First-principles data

HgPbSSe in Pmm2 | SevenNet-0 (machine-learned potential) | volume: 33.0 Å³/atom
Ga₆Mn₆Hf in No. 191 | PET-OMat-S (machine-learned potential) | bulk modulus: 109 GPa
Ti₂ZrBa₃Se₉ in No. 99, +2.4% biaxial (100) strain at constant perpendicular cell length | DFT (PBEsol) | mean distance to the nearest neighbour: 2.695 Å | shortest distance from Zr to its first shell of neighbours: 2.527 Å | longest distance from Zr to its first shell of neighbours: 2.886 Å
antiperovskite InY₃C, (110) in-plane biaxial strain of -2.4% | PET-OMat-S (machine-learned potential) (remark: without LO-TO splitting) | highest zone-center phonon: 383 cm-1
InZn₂AgSe₄ in No. 8 | DFT (PBE) | formation energy: -0.53 eV/atom
RbCs₅Br₆ in No. 10, keeping the Cs₅RbI₆ lattice | DFT (PBE) | electron effective mass: 0.37 m_e
gallium phosphide in No. 187 | GW (G0W0@PBE) | calculated smallest direct gap: 1.736 eV [experimental value: GaP (zincblende, F-43m): smallest direct gap = 2.78 eV (300 K)]
NiCo₂Li₃O₆ in No. 12, (001) in-plane biaxial strain of +0.8% | DFT (PBEsol) | spin polarisation near the Fermi level: 38.54 % | largest spin moment on one atom: 0.828 μB | energy relative to the unstrained cell: 0.743 meV/atom | mean in-plane stress, positive in tension: 2.174 GPa
Pt₂Ni₂GeSi₃ in No. 6, uniaxial [010] strain of -1.6% | MACE-MPA-0 (machine-learned potential) | volume: 14.2 Å³/atom
Al₅Nb in No. 182 | PET-MAD-S 1.6 (machine-learned potential) | elastic constant C44: 65.56 GPa
ZnMnO₂ in No. 141 | PW91 | density of states within about 0.2 eV of the Fermi level: 0.077 states/eV per atom | spin polarisation near the Fermi level: 70.23 % | largest spin moment on one atom: 4.294 μB
Ru₂Ta₃ in No. 123, +1% biaxial (100) strain at constant perpendicular cell length | DFT (PBEsol) | density of states within about 0.2 eV of the Fermi level: 0.984 states/eV per atom | energy relative to the unstrained cell: 4.909 meV/atom | mean in-plane stress, positive in tension: 4.984 GPa
WTa₂CN₂ in No. 38, (100) in-plane biaxial strain of +0.8% | DFT (PBEsol) | density of states within about 0.2 eV of the Fermi level: 0.060 states/eV per atom | energy relative to the unstrained cell: 3.420 meV/atom | mean in-plane stress, positive in tension: 6.558 GPa
ZnCd₂Cl₆ in No. 164 | r2SCAN+D3(BJ) | volume: 23.4 Å³/atom
TiSiC2 in P3m1 | DFT (r2SCAN) | hole mass (harmonic mean over directions): 0.727 m_e
AlN in P-6m2 | DFT (PBEsol) (remark: doubtful: it includes the strain energy of another functional's geometry) | energy relative to the wurtzite structure: 766.2 meV/atom
Sc2GaAlN4 in Cm, -4.5% biaxial strain in the (001) plane | DFT (PBE) | energy relative to the unstrained cell: 54.91 meV/atom | mean in-plane stress, positive in tension: -17.10 GPa
CuIrW₂ in No. 25 | DFT (PBE) | density: 17.63 g/cm³ | mean distance to the nearest neighbour: 2.717 Å | lattice constant a: 2.750 Å | lattice constant b: 4.422 Å | lattice constant c: 4.828 Å | mean distance from the Cu site to its 12 nearest neighbours: 2.741 Å
HfSnVSe₆ in No. 156 | rev-vdW-DF2 | formation energy: -0.74 eV/atom
MnP2GeSe6, sheet | DFT (PBE) | ionization potential: 4.93 eV
In₅BN₆ in No. 156 | WC | calculated band gap: 0.00 eV
Mn₄CuLiS₈ in No. 216, keeping the LiCuTi₄S₈ lattice | DFT (r2SCAN) (remark: doubtful) | density of states within about 0.4 eV of the Fermi level: 0.373 states/eV per atom | spin polarisation near the Fermi level: 96.85 %
antimony sulfoiodide in No. 62, relaxed from Pna2_1 | PET-OMAD-S+D3(BJ) (machine-learned potential) | energy relative to the Pnma structure: -0.09 meV/atom
Al₂Sc₂Y₃N₇ in No. 160, (0001) in-plane biaxial strain of -0.5% | DFT (PBE) | calculated smallest direct gap: 0.897 eV
AgYCs₂Cl₆ in No. 225, +2% biaxial (001) strain at constant perpendicular cell length | DFT (PBE) | calculated smallest direct gap: 4.163 eV
MgAu2Al in P63/mmc, -2% uniaxial strain along [0001] | DFT (PBE) | volume: 18.2 Å³/atom
CdMgSTe in No. 160, (112̄0) in-plane biaxial strain of -1% | CHGNet 0.3.0 (machine-learned potential) | volume: 29.1 Å³/atom
KBiHf2O6 in C2/m | DFT (PBE) | hole mass (harmonic mean over directions): 0.717 m_e
Pt₄NiCoRu₂ in No. 166, keeping the Ru₂CoNiAl₄ lattice | DFT (PBEsol) | mean distance to the nearest neighbour: 2.463 Å | mean distance from the Pt site to its first shell of neighbours: 2.646 Å
NbTaP₂ in No. 166 | DFT (r2SCAN) | formation energy: -0.59 eV/atom
AgSbOTe in No. 156, at 2 gigapascals | PBE+D3(BJ) | change in volume: -4.077 %
CdSiS2 in P-6m2 | rev-vdW-DF2 | density: 3.852 g/cm³ | mean distance to the nearest neighbour: 2.378 Å | lattice constant a: 4.094 Å | lattice constant c: 12.15 Å | mean distance from the S site to its first shell of neighbours: 2.470 Å